Na2In2S3Te [C2], on the lattice of Ag2In2S3Te; DFT-r2SCAN; computed band gap: 2.4 eV
Ti$_{2}$W$_{2}$Co$_{2}$NiPt [Cmmm], +0.5% biaxial strain in the (001) plane; mBEEF; density of states within about 0.2 eV of the Fermi level: 0.879 states/eV per atom
L12 TaCo$_{3}$, +1.5% shear strain between [001] and [110]; EAM (force field); energy relative to the unstrained cell: 0.996 meV/atom; shear stress: 1.725 GPa
SrBi2S4 [R-3m]; HSE06+D3(BJ); energy of formation: -1.0 eV per atom